Calculated properties

r²SCAN+rVV10 gives trigonal GST427 a ρ_calc of 6.34 g/cm³, an E_compound − E_competing phases of 27 meV/atom and an E_coh per atom of 3.09 eV per atom. When Ge4Sb2Te7 (R-3m) is measured, the density is 6.408 g/cm³ (trigonal, calculated from lattice parameters).

r²SCAN+U gives La3Cu28SiO48 (P1, No. 1) an atomic volume of 9.7 A^3/atom.

HSE06 gives CaTi5O11 (Pnma, No. 62) a theoretical band gap of 4.17 eV.

r2SCAN gives cadmium metagermanate ilmenite (R-3, No. 148) a shear modulus G of 61 GPa and a Young's modulus of 163 GPa.